HISS predicts that Al₈Ir (space group No. 139) (-2.25% biaxial strain in the (110) plane) has a N(E) within ~0.2 eV of EF of 0.332 states/eV per atom, a strain energy of 12.27 meV atom⁻¹ and a mean in-plane stress σ∥ (positive = tensile) of -6.157 GPa.

LDA (VWN) predicts that AuCo₂Sn (space group No. 123) (-2% biaxial strain in the (100) plane) has a N(E) within ~0.2 eV of EF of 0.923 states/eV per atom, a mean Fermi velocity ⟨vF⟩ of 1.938 10⁵ m/s, a near-EF spin polarization of -58.89 % and a maximum local spin moment of 0.620 μB.

PBEsol+DMFT predicts that CuMg₃N₈Ti₄ (space group No. 1) has a calculated bandgap of 0.00 eV.

MACE-MPA-0 (machine-learned potential) predicts that Al₅Ir₃Pt₂ (space group No. 123) (-2% biaxial strain in the (001) plane) has a strain energy of 7.742 meV atom⁻¹ and a mean in-plane stress σ∥ (positive = tensile) of -4.740 GPa.